Calculated properties

Q: What does EAM (force field) give for WAu5 (space group P-62m)?
A: The c<sub>44</sub> is 22.45 GPa, the Poisson's ratio (Hill) is 0.415, the polycrystalline longitudinal sound velocity is 3.281 km/s, the transverse elastic wave velocity in the polycrystal is 1.249 km/s and the Θ<sub>D</sub> (elastic) is 163.0 K.

Task: estimate the GGA-PBEsol result for rhombohedral Ta<sub>2</sub>W<sub>3</sub>Mo<sub>2</sub> (space group R-3m, no. 166).
Answer: lowest zone-center optical phonon frequency (negative if imaginary) 139.9 1/cm

Q: What does GGA-PBEsol give for cubic CdSnBi<sub>2</sub> (space group Fm-3m, no. 225)?
A: The V/N is 27.6 Å³ per atom.

Q: What does AM05 give for cubic Rb<sub>3</sub>AsS<sub>4</sub> (space group I-43m, no. 217)?
A: The V/N is 32.8 Å³ per atom.